crystal & space group & case & theory & remark & result \\
\hline
bixbyite In2O3 & Ia-3, No. 206 & Ti–N defect pair (Ti_In–N_O), charge +2, C1 symmetry, local vibrational mode: the highest of 2, mainly a stretch of O-N & HSE06 at r2SCAN's lattice & its lab check passed, but had no case like this & vibrational frequency in the harmonic approximation 869 cm⁻¹ \\
4H-SiC(000-1) surface with each topmost C atom capped by one H atom & - & O atom (in HO2; bonded to O, and to C of the surface) of reacted O2 (turned into HO2 (with H from the slab, on C)), θ = 1.02 nm⁻² & r2SCAN+rVV10 & other products may be lower & d(O–O) 1.51 angstrom; d(O–C_surf) 1.43 angstrom; z coordinate relative to the highest non-hydrogen atom of the slab without adsorbate 1.4 angstrom \\
N_O near the a-SiO2/a-InGaZnO4 interface & - & 3.0 Å into the a-InGaZnO4 from interface 1 & TASK & one site in one model; includes a wider rearrangement of the stack; an unsure charge correction; the same calculation in HSE06 missed its lab check & trap energy ET − EV for the +5/-1 transition, with respect to the a-InGaZnO4 valence band 1.40 eV \\
the gas-phase ion-pair formation e⁻ + Pt(CO)2(py) → Pt(CO)(py)⁻ + CO⁺ + e⁻ & - & py: pyridine & B2GP-PLYP-D3(BJ)//ωB97X-D3(BJ) & not checked against measurements & 0 K thermochemical limit for the reaction 13.94 eV \\
wurtzite GaN & P63mc, No. 186 & Zn–Al defect pair (Zn_Ga–Al_Ga), total spin moment of 1 μB in the 0 charge state and 0 μB in the -1 charge state & DD-r2SCAN & such values missed their lab check & vertical emission energy for radiative capture of an electron by the defect in charge state 0 2.37 eV; optical ionization energy (vertical) for hole detrapping from charge 0 1.32 eV \\
reaction AlH(CH3)2* → AlH(CH3)* + CH3* on Al-terminated γ-TiAl(110) precovered with 4.4 N(CH3)2 per nm² & - & surface cell area 1.37 nm² & rev-vdW-DF2 & this method missed its lab check on clean surfaces' barriers; the layer rearranges into a higher form than its reference, and a lower one may exist; only an estimate, as no saddle converged; further bonds break past the saddle & ETS − E(separately adsorbed products) 1.46 eV; apparent activation energy relative to the gas-phase reactant -0.17 eV \\
sigma-9 (221)[1-10] symmetric tilt grain boundary in bcc Mo containing Sb & - & areal solute density 1/0.89 nm⁻² & PBEsol & only its sign in r2SCAN was checked against measurements & Rice-Wang change in work of separation per solute atom, solute left in its as-cleaved position (negative if embrittling) -1.54 eV \\
interstitial H near the Ge(001)/HfO2 interface & - & interface 2, HfO2 against the lower (001) face of Ge, 5.3 Å into the Ge, bonded to 2 Ge when charged +1, to 1 Ge when charged -1 & HSE06 & one site in one model; its depth differs with its charge; this method missed its lab check & disproportionation energy U_eff for 2 D^q → D^(q+1) + D^(q−1), q = 0 -0.41 eV \\